DFT results

r2SCAN+rVV10 run on slab model of the tetragonal HfO2 (112) surface (P42/nmc, free-standing, 10 cation layers), indexed with a = 3.6 Å, b = 3.6 Å, c = 5.2 Å, no adsorbates (remark: this method missed its lab check; it may have no barrier to the lower form; only metastable) finished: Δd_1,2/d_bulk (cation layers counted from the surface, average of both surfaces) = -18.1 %, Δd_2,3/d_bulk (cation layers counted from the surface, average of both surfaces) = 14.5 %, Δd_3,4/d_bulk (cation layers counted from the surface, average of both surfaces) = -3.2 %, Δd_4,5/d_bulk (cation layers counted from the surface, average of both surfaces) = 1.7 %, Δd_5,6/d_bulk (cation layers counted from the surface, average of both surfaces) = -0.5 %